Q: What does DFT-HSE06 give for AgNiCoO4 (Pbcm)?
A: The calculated energy band gap is 1.87 eV.

Q: What does r2SCAN+U with independent particles and r2SCAN+U's gap give for BaCuO2 (No. 63)?
A: The electronic contribution to the relative permittivity at the independent-particle level is 5.57, the optical absorption coefficient α at 589 nm is 43.85 per μm and the theoretical maximum solar cell efficiency for a film 50 nm thick is 20.1 %.

Task: estimate the DFT-r2SCAN result for Ta2O3F3 (Pm-3m).
Answer: crystallographic density D_x 6.27 g/cc, energy relative to competing phases 25 meV/atom, cohesive energy per atom 6.61 eV atom⁻¹ and density of states at the Fermi energy 0.26 per eV per atom

Task: estimate the DFT-r2SCAN result for BaGeSi (No. 11).
Answer: shear modulus 20 GPa and Young modulus 50 GPa

Task: estimate the r2SCAN+rVV10 result for AgAuAs2Te2 (No. 5).
Answer: crystallographic density D_x 7.69 g/cc, energy relative to competing phases 44 meV/atom and cohesive energy per atom 3.03 eV atom⁻¹

Q: What does SCAN give for PtIrO2 (No. 166)?
A: The net magnetic moment μ is 0.00 Bohr magnetons per atom.

Q: What does r2SCAN+rVV10 give for Tl2HgS4 (No. 82)?
A: The shear modulus is 14 GPa and the Young modulus is 36 GPa.

Task: estimate the DFT-HSE06 result for Be4SeS3 (P-43m).
Answer: V/N 14.9 Å^3/atom

Task: estimate the DFT-HSE06 result for Cs4TlPb2BiO6 (No. 160).
Answer: calculated energy band gap 2.18 eV

Task: estimate the r2SCAN+rVV10 result for Li4Ag2BiSb (No. 115).
Answer: net magnetic moment μ 0.00 Bohr magnetons per atom

Task: estimate the r2SCAN with the coupling to phonons result for YSc4O (Cmcm).
Answer: Sommerfeld coefficient γ (r2SCAN, SOC-corrected where applicable) 17.31 mJ/(mol K²)

Q: What does DFT-r2SCAN give for the (214) surface of TaMo3 (P4/nmm)?
A: The work function φ is 3.98 eV.

Task: estimate the Boltzmann equation in PET-MAD, on a structure that the potential relaxed and DFT didn't result for Cs2TlScB2O6 (P21/c) (temperature: 300).
Answer: proportion of lattice thermal conductivity due to interband phonon tunnelling at 300 K (Boltzmann transport, machine-learned interatomic potential) 44.51 %, fractional four-phonon scattering rate Γ_4/Γ_tot of heat-carrying phonons at 300 K from the Boltzmann transport equation (BTE) using an ML interatomic potential 15.8 %, phonon mean free path at which the normalized cumulative κ_L reaches 0.5 (BTE with an MLFF, T = 300 K) 6.3 nm, lattice thermal conductivity along the a axis at 300 K from the Boltzmann transport equation with a machine learning interatomic potential 0.57 W/mK, MLIP-BTE κ_l ∥ b at 300 K 0.58 W/mK and lattice contribution to the c-axis thermal conductivity at 300 K from Boltzmann transport theory with a machine learning potential (MLP) 0.52 W/mK

Q: What does r2SCAN+U, by a search for non-collinear orders give for VO (No. 194)?
A: The total magnetic moment allowing for noncollinear order is 0.00 μB per formula unit.

Task: estimate the B3LYP result for CaGe3Se4 (No. 160).
Answer: formation energy -0.73 eV atom⁻¹

Task: estimate the r2SCAN+rVV10 result for K2ZrSb2Se6 (C2/m).
Answer: V/N 29.8 Å^3/atom